{"formula": "reaction Ir(hfac)* → Ir* + hfac* on Ir(111)", "case": "hfac: hexafluoroacetylacetonate", "xc": "harmonic transition-state theory on r2SCAN+rVV10//rev-vdW-DF2", "remark": "the same calculation in rev-vdW-DF2 missed its lab check on barriers; the barrier may be too low, as DFT didn't follow the whole path; DFT didn't follow the whole path", "log10 k_fwd (s⁻¹) at 200 °C": 0.2, "log10 k_fwd (s⁻¹) at 300 °C": 2.4, "log10 k_fwd (s⁻¹) at 400 °C": 4.0, "log10 of the backward rate constant in site⁻¹ s⁻¹ at 300 °C and unit coverages": 4.8}
{"formula": "Sc-doped layered hexagonal GaN (25% of cation sites, layers held flat)", "case": "epitaxial constraint: wurtzite-phase (0001), biaxial strain -2%, single quasirandom configuration, Ga₃₆Sc₁₂N₄₈", "xc": "r2SCAN+rVV10", "cell volume per cation [Å^3]": 22.83, "unit-cell c/a ratio": 1.607, "(σxx + σyy)/2 with z along the plane normal, tensile positive [GPa]": -29.4}
{"formula": "amorphous SiO₂ with a methylated surface, used as a model of SiOCH, having 2.8 Si-CH₃ and 1.4 OH per square nanometer", "case": "reaction O-H* + Ru(EtCp)(dmpd) → O-Ru(EtCp)* + Hdmpd (Ru(EtCp)(dmpd) = (2,4-dimethylpentadienyl)(ethylcyclopentadienyl)ruthenium) at a full inhibitor layer of acetic acid (bound by AcOH + OH* → C2H3O2* + H2O; 0.7 per nm²), 1.45 nm² surface unit cell, gas-phase pressure of 10 Pa", "xc": "transition-state theory on r2SCAN+rVV10", "remark": "not checked against measurements; one patch of a glass that a learned potential made; the slab may have a lower form; with estimated vibrations", "Arrhenius-form activation energy for release of the gaseous product from the surface at 250 °C [eV]": 1.37, "log10(ν_des / s⁻¹) of the gaseous product at 250 °C": 19.7, "250 °C desorption rate constant of the gaseous product, as log10(k/s⁻¹)": 6.6}
{"formula": "a-InGaZnO (In:Ga:Zn = 1:4:1)", "case": "O atom (bonded to 2 Ga and 1 Zn; 2.90 Å from the defect) at interstitial H (charge +1; as a hydroxyl; nearest metals Ga at 2.4 Å, Ga at 2.6 Å, In at 2.6 Å, Ga at 2.8 Å and Ga at 2.9 Å)", "xc": "r2SCAN", "remark": "not checked against measurements; a learned potential made the glass; includes a lasting rearrangement of the glass; without the cell's charged background, about 0.2 eV higher per unit of positive charge; with the core hole its sign may differ", "O 1s BE shift (initial state only) vs. mean O BE of the defect-free film [eV]": 0.31, "initial-state oxygen 1s core-electron binding energy minus that of the same atom without the defect [eV]": 0.03}
{"formula": "a-InGaZnO (In:Ga:Zn = 1:2:1)", "case": "O atom (neighbours Ga at 1.88 Å (which has 4 O), Zn at 2.03 Å (4 O), Zn at 2.05 Å (4 O); 3.58 Å from the defect) at an O vacancy (charge +2; the missing O was bonded to 1 In and 2 Ga; nearest metals In at 1.8 Å, Ga at 2.1 Å, Ga at 2.9 Å, Zn at 3.2 Å and Ga at 3.3 Å), smeared by 1 eV, energy axis anchored to the peak position measured for ZnO", "xc": "r2SCAN with half a core hole", "remark": "not checked against measurements; a learned potential made the glass", "oxygen K-edge photoabsorption cross section at peak 1 of 3 [Mb]": 1.61, "X-ray absorption cross-section σ at the 2nd of 3 O K-edge peaks [Mb]": 0.94, "maximum cross-section of the 3rd of 3 peaks in the O K-edge absorption spectrum [Mb]": 0.58}
{"formula": "Ru(0001) at zero adsorbate coverage", "case": "etch step CF4(g) → CF3 (on 1 Ru) + F (on 3 Ru) (CF4 breaking its C-F bond), 1.01 nm² surface cell", "xc": "r2SCAN+rVV10", "zero-point energy correction to the activation barrier, relative to the adsorbed state [eV]": -0.10, "ZPE correction to the transition-state energy (vs. separated reactants) [eV]": -0.09, "zero-point energy contribution to the adsorption energy prior to reaction [eV]": 0.01, "zero-point contribution to the reaction energy, referenced to the separated reactants and taken to the product [eV]": -0.08}
{"formula": "Sc-doped wurtzite AlN with Sc on 41.7% of cation sites", "case": "fully relaxed, single Al₂₈Sc₂₀N₄₈ SQS, single domain", "xc": "LDA", "remark": "functionals disagree widely", "film piezoelectric modulus d33,f under substrate clamping, along c [pm/V]": 25.93}
{"formula": "α-Al₂O₃(0001) bearing 15.3 bridging OH groups per nm², after uptake of 1.5 HCl per nm²", "case": "1.37 nm² surface cell", "xc": "r2SCAN+rVV10", "no. of broken back bonds (whole cell)": 0.0}
{"formula": "loss of SiH₃ from gas-phase Si(SiH₃)Cl⁺ to form SiCl⁺", "xc": "ωB97M-V//ωB97X-D3(BJ)", "remark": "not checked against measurements", "dissociation energy D_0 [eV]": 1.46}
{"formula": "CuAu-ordered Ga₀.₅Al₀.₅As", "case": "Sb substitutional on Al, chemically ordered alloy", "xc": "DD-RSH-CAM", "FWHM at room temperature of the luminescence from electron capture by a centre of charge +2 [eV]": 0.26}
{"formula": "amorphous In-Ga oxide (In:Ga = 1:2)", "case": "In atom (with a share of the trapped electrons; neighbours O at 2.07, 2.08, 2.11 and 2.19 Å; nearest metal In at 3.15 Å; 3.18 Å from the defect) at interstitial H (charge -1; as a hydroxyl; nearest metals In at 2.4 Å, In at 2.7 Å, In at 2.7 Å, In at 2.8 Å and In at 3.0 Å)", "xc": "HSE06 ΔSCF on r2SCAN geometries", "remark": "not checked against measurements; a learned potential made the glass; it may ionize in a larger cell; metals trap two of the electrons, and in HSE06 such forms are almost never as stable as charge +1; includes a lasting rearrangement of the glass; without the cell's charged background, about 0.2 eV higher per unit of positive charge", "indium 3d core-level binding energy minus its mean value in the film without defects [eV]": -0.27}
{"formula": "rutile-type TiO₂–SiO₂ superlattice with (001) interfaces", "case": "3 and 1 cation planes in turn, stress-free, space group Amm2", "xc": "r2SCAN+rVV10", "remark": "not checked against measurements", "average bond length dav of Ti [angstrom]": 1.942, "smallest nearest-neighbor distance around Ti [angstrom]": 1.879, "CN_eff(Ti)": 5.8, "maximum Ti displacement from the ideal position [angstrom]": 0.17, "average bond length dav of Si [angstrom]": 1.798, "smallest nearest-neighbor distance around Si [angstrom]": 1.780}
{"formula": "periclase (magnesium monoxide)", "case": "B substitutional on Mg, charge 0, spin 1/2, about C3v symmetry, nucleus: O with 1 B at 1.53 Å and 5 Mg at 2.09 to 2.38 Å, 1.53 Å from the atom with the most spin, mean of 3 alike", "xc": "DD-PBE0 on HSE06 geometries", "¹⁷O A_iso [MHz]": -59.8, "electron–nuclear dipolar coupling constant T for ¹⁷O (A∥ = A_iso + 2T) [MHz]": -6.27, "¹⁷O CQ [MHz]": -4.32, "atomic spin population (Voronoi partitioning) [electrons]": 0.044}
{"formula": "gaseous WCl5(NCMe)⁻", "case": "triplet, anion of: (acetonitrile)pentachlorotungsten", "xc": "ωB97X-D3(BJ)", "shortest distance from the central tungsten atom to a ligand chlorine atom [angstrom]": 2.355, "longest centre–ligand distance r_max(W–Cl) [angstrom]": 2.365, "W–N interatomic distance [angstrom]": 2.145, "Cl-W-Cl bond angle (min.) [°]": 90, "maximum Cl-W-Cl angle [°]": 173, "smallest angle subtended at tungsten by its chlorine and nitrogen neighbours [°]": 86}
{"formula": "gas-phase dissociative electron attachment e⁻ + Zn(OH)(iPr-amd) → Zn(OH)⁻ + iPr-amd", "case": "iPr-amd: N,N'-diisopropylacetamidinato", "xc": "B2GP-PLYP-D3(BJ)//ωB97X-D3(BJ)", "remark": "not checked against measurements", "reaction threshold energy from thermochemistry at 0 K [eV]": 2.36}
{"formula": "a-Ga-Zn-O (cation ratio Ga:Zn = 1:5)", "case": "O atom (neighbours Zn at 1.94 Å (which has 4 O), Ga at 1.94 Å (5 O), Zn at 1.95 Å (3 O), Zn at 2.04 Å (5 O); 4.56 Å from the defect) at an O vacancy holding one H (charge 0; as H on metal; the missing O was bonded to 1 Ga and 2 Zn; nearest metals Ga at 1.6 Å, Zn at 2.1 Å, Zn at 2.9 Å, Zn at 3.1 Å and Zn at 3.5 Å)", "xc": "r2SCAN", "remark": "a learned potential made the glass; this form is never the stable one in HSE06", "s-projected atomic spin population (PAW sphere) [electrons]": 0.003, "atomic p spin population (PAW sphere) [electrons]": 0.044}
{"formula": "hydroxylated monoclinic ZrO₂(1̄11) surface (4.5 bridging OH/nm²)", "case": "O atom (in C2F3O2; bonded to C, and to Zr of the surface) of reacted CF3COOH (split into C2F3O2 (on Zr) and H (on O)), θ = 0.75 nm⁻²", "xc": "r2SCAN ΔSCF on r2SCAN+rVV10 geometries", "remark": "not checked against measurements; other products may be lower", "ΔEB(O 1s) relative to C-bonded O in CF₃COOH gas [eV]": -2.38, "O 1s XPS shift due to initial-state effects, relative to C-bound O in CF₃COOH vapor [eV]": -0.48, "core-hole screening part of the O 1s CLS relative to O bonded to C in an isolated CF₃COOH molecule [eV]": -1.90}
{"formula": "amorphous InGaZnO₄ (a-InGaZnO₄)", "case": "Zn atom (bonded to 4 O; 3.42 Å from the defect) at an O vacancy holding one H (charge +1; as H on metal; the missing O was bonded to 2 In and 1 Zn; nearest metals In at 2.1 Å, In at 2.1 Å, Zn at 2.3 Å, Ga at 2.9 Å and Zn at 3.1 Å)", "xc": "LAK on r2SCAN geometries", "remark": "such values missed their lab check; a learned potential made the glass; the structure isn't a minimum in HSE06", "⁶⁷Zn quadrupole coupling constant (C_Q) [MHz]": 17.5}
{"formula": "orthorhombic (Pca2_1) Hf₀.₅Zr₀.₅O₂(111) ferroelectric capacitor with Ru(0001) electrodes at zero bias", "case": "6 cation planes thick, ordered alloy, hcp Ru strained to fit the film, abrupt single-domain model, polarization counted from cubic fluorite, with Nb in place of all the outermost cations and 1/2 O added for each outermost cation at its top interface, polarized away from the top interface, at the interface that the polarization points toward", "xc": "r2SCAN+rVV10", "remark": "not checked against measurements", "distance between the film's outermost cation plane and the first electrode plane [angstrom]": 2.78, "buckling Δz of the first electrode plane [angstrom]": 0.16, "areal Bader charge density of the nearer half of the electrode [e/nm²]": -0.84, "average net Bader charge of the outermost O in the film [e]": -1.27, "maximum height of the film's O atoms above its outermost cation plane [angstrom]": 0.78}
{"formula": "β-trisilicon tetranitride", "case": "Si-B pair (Si_{N}–B_{Si}), charge +1, C1 symmetry, atom: the defect's B, with 3 N and 1 Si as neighbours", "xc": "PBEsol at r2SCAN's lattice", "Einstein wavenumber ν̃_E in the stiffest direction with the remaining atoms held fixed [cm^-1]": 880}
{"formula": "a-InGaZnO (In:Ga:Zn = 2:1:2)", "case": "O atom (bonded to 3 In and 1 Zn at 2.04 to 2.40 Å), defect-free quenched configuration #4", "xc": "r2SCAN with semicore states", "remark": "such values missed their lab check; a learned potential made the glass; the sign means little, as η is near 1", "oxygen-17 quadrupolar coupling C_Q [MHz]": -3.30}
{"formula": "otherwise hydrogen-covered silicon (001)-(2×1) surface", "case": "reaction SnCl4(g) → SnCl3* + Cl* (dissociative adsorption) at neighbouring atoms of two dimers in one row (bare Si and bare Si), 2.36 nm² surface cell", "xc": "r2SCAN+rVV10", "remark": "this method missed its lab check on barriers; no saddle was found", "activation energy relative to the initial point of the path [eV]": 0.00}
{"formula": "Ge4 Hf3 Ni4", "sg": "Immm", "case": "r²SCAN geometry, a < b < c setting", "xc": "PBEsol", "a-axis ρ₀λ figure of merit in the constant-mean-free-path approximation [×10⁻¹⁶ Ω m²]": 27.6, "(ρ₀λ)_b, constant mean free path [×10⁻¹⁶ Ω m²]": 38.2, "c-axis ρ₀λ figure of merit in the constant-mean-free-path approximation [×10⁻¹⁶ Ω m²]": 62.5, "resistivity-mean free path product ρλ in the constant-λ approximation (from the orientationally averaged conductivity) [×10⁻¹⁶ Ω m²]": 38.3}
{"formula": "the gas-phase reaction IrCp(chd) + H2 → IrH(chd) + CpH", "case": "chd: 1,3-cyclohexadiene", "xc": "transition-state theory on r2SCAN-D4//PBE0-D3(BJ)", "remark": "not checked against measurements; the saddle lies below the separated products; oxidative addition wasn't searched", "log10 of the reaction frequency per molecule (s⁻¹) in 100 Pa of co-reactant at 200 °C": -15.3, "log10 of the reaction frequency per molecule (s⁻¹) in 100 Pa of co-reactant at 300 °C": -10.8, "log10 of the reaction frequency per molecule (s⁻¹) in 100 Pa of co-reactant at 400 °C": -7.7}
{"formula": "near-interfacial V_O in an amorphous SiO₂/InGaZnO₄ bilayer, both layers amorphous", "case": "4.3 Å deep in the a-SiO₂ layer measured from interface 2, bonded to 2 Si", "xc": "r2SCAN", "remark": "one site in one model; a metastable level in HSE06; not converged with the cell's size; the same calculation in HSE06 missed its lab check", "(+1/0) charge transition level above the a-InGaZnO₄ VBM [eV]": 0.55}
{"formula": "aqueous half-reaction [RuF2(OH)3(H2O)]⁻ + H⁺ + e⁻ ⇌ [RuF2(OH)2(H2O)2]⁻", "xc": "ωB97M-V/SMD//B3LYP-D4 with 12 explicit outer waters", "remark": "the method's mean absolute error on like measurements is 0.19 V", "standard electrode potential vs SHE [V]": 0.94}
{"formula": "wurtzite GaN with Ca on 33.3% of the cation sites and Ta on 16.7% of the cation sites", "case": "stress-free, one quasi-random Ga24Ca16Ta8N48 cell, uniform polarization reversal through the layered hexagonal structure", "xc": "r2SCAN+rVV10", "remark": "not checked against measurements", "polarization switching barrier [meV per formula unit]": 109.9, "energy offset of the reversed-polarization state from the starting state, without dopant migration [meV per formula unit]": -15.8, "Ps = ΔP/2 along the c axis [μC/cm2]": 108.0}
{"formula": "a-In-Zn-O (cation ratio In:Zn = 2:1)", "case": "O atom (bonded to 4 In; 3.44 Å from the defect) at an O vacancy (charge 0; the missing O was bonded to 3 In; nearest metals In at 1.7 Å, In at 1.8 Å, In at 2.8 Å, In at 3.3 Å and In at 3.7 Å)", "xc": "r2SCAN", "remark": "such values missed their lab check; a learned potential made the glass", "oxygen-17 quadrupolar coupling C_Q [MHz]": -2.11, "EFG asymmetry parameter η": 0.20}
{"formula": "gas-phase dissociative electron attachment e⁻ + SiMe(OSiH3) → Si(OSiH3)⁻ + CH3", "xc": "ωB97M-V//ωB97X-D3(BJ)", "remark": "not checked against measurements", "reaction threshold energy from thermochemistry at 0 K [eV]": 2.57}
{"formula": "a-InGaZnO (In:Ga:Zn = 5:1:6)", "case": "O atom (bonded to 1 In and 3 Zn; 3.76 Å from the defect) at interstitial H (charge -1; as a hydroxyl; nearest metals Zn at 2.3 Å, In at 2.6 Å, In at 2.8 Å, Zn at 2.9 Å and In at 2.9 Å)", "xc": "r2SCAN", "remark": "not checked against measurements; a learned potential made the glass; it may ionize in a larger cell; metals trap two of the electrons, and in HSE06 such forms are almost never as stable as charge +1; without the cell's charged background, about 0.2 eV higher per unit of positive charge; with the core hole its sign may differ", "O 1s BE shift (initial state only) vs. mean O BE of the defect-free film [eV]": 0.22, "initial-state oxygen 1s core-electron binding energy minus that of the same atom without the defect [eV]": -0.07}
{"formula": "the gas-phase dissociation MoCl2(PMe3) → MoCl2 + PMe3", "xc": "ωB97M-V//ωB97X-D3(BJ)", "remark": "not checked against measurements", "BDE at 0 K [eV]": 1.78}
{"formula": "Si dangling bond back-bonded to three Si atoms near the HfSiO₄/Si(001) interface", "case": "0.6 Å into the Si from interface 1, the upper (001) face of Si against HfSiO4, total charge 0, reaction: Si• + H2O → Si-OH + H", "xc": "HISS", "remark": "one path at one site in one model; the released atom ends up bonded, not free; an end point may not be fully relaxed; the path dips below its start; the path dips below its end; the reactants have a lower arrangement; the products have a lower arrangement; not checked against measurements", "energy change of the reaction (products minus reactants) [eV]": 0.22}